Calculated properties

Te_Sb in La₃Cu₃Sb₄ [I4̄3d, No. 220] (at the defect's most favorable μ limit) was studied in r2SCAN with HSE06 band edges, where its ΔH_f (E_F = E_VBM + E_g/2) equals 0.53 eV.